{"formula": "near-interface O vacancy in Al2SiO5/GaN(0001)", "case": "amorphous Al2SiO5 on GaN(000-1) (N face), interface no. 2, 4.8 Å from the interface into the Al2SiO5, site with 3 Al nearest neighbours", "xc": "TASK", "remark": "one site in one model; shallow levels aren't counted; includes a wider rearrangement of the stack; a lower structure may be missing", "stable charge across the gap of GaN [e]": 2}
{"formula": "an N dangling bond (backed by three Ga) with S in place of the N near the interface of Si3N4 on the polar faces of GaN", "case": "1.1 Å into the GaN from interface 2, the N face, (000-1), of GaN against Si3N4", "xc": "HISS", "remark": "one site in one model; shallow levels aren't counted", "stable charge across the gap of GaN [e]": 0.00}
{"formula": "Mg substituting for the Ga of a Ga dangling bond with three N back-bonds near the interface of SiO2 on the polar faces of GaN", "case": "Ga-face GaN(0001)/SiO2, interface no. 1, 0.7 Å on the GaN side", "xc": "HSE06", "remark": "one site in one model; shallow levels aren't counted", "stable charge across the gap of GaN [e]": 0.00}
{"formula": "O-on-N substitution close to the Al2O3/GaN(0001) heterointerface", "case": "d = 1.1 Å from interface 2 into GaN, (000-1) N-face of GaN abutting Al2O3, NN: 1 Al + 3 Ga", "xc": "HISS", "remark": "one site in one model; shallow levels aren't counted", "stable charge across the gap of GaN [e]": 1}
{"formula": "near-interface O vacancy in HfO2/GaN(0001)", "case": "amorphous HfO2 on GaN(000-1) (N face), interface no. 2, 3.5 Å from the interface into the HfO2, site with 4 Hf nearest neighbours", "xc": "TASK", "remark": "one site in one model; shallow levels aren't counted; includes a wider rearrangement of the stack; a nearby site is lower; a lower state of another sort isn't counted; a lower structure may be missing", "stable charge across the gap of GaN [e]": 2}